Simulation summary

Q: What does the study of a defect (r2SCAN, against HSE06's band edges) give for interstitial hydrogen in Rb2CdO2 [Pbcn]?
A: The defect formation energy at mid-gap under the most favorable growth conditions is 0.44 eV and the formation energy of H_i⁺ at the VBM relative to H2 gas is -1.32 eV.

Q: What does the study of a defect (r2SCAN, against HSE06's band edges) give for O vacancy in Li2BaO2 [Pnma]?
A: The defect formation energy at mid-gap under the most favorable growth conditions is -0.38 eV.